Calculated properties

Calculations on a shorted capacitor of monoclinic (P21/c) HfO2 (001) between Ru(0001) electrodes (8 cation planes thick, clamped to the polar phase's lattice, twofold axis a along the polar phase's long axis, hcp Ru strained to fit the film, abrupt single-domain model) with r²SCAN+rVV10 (remark: not checked against measurements) yield a lower principal misfit strain in the electrode fitted to the film (+ tensile, − compressive) of -6.4 % and a higher principal epitaxial strain of the electrode on the film (tensile positive) of 2.2 %.